## a Σ13(134) grain boundary in Ir with C in hole 3 and F for its roomy atom and N for its tight atom
r2SCAN (on a learned potential's structure, coarse mesh, relaxed ang: 6.5) results
segregation energy per point defect: -0.74 eV
grain boundary energy: 0.93 J m⁻²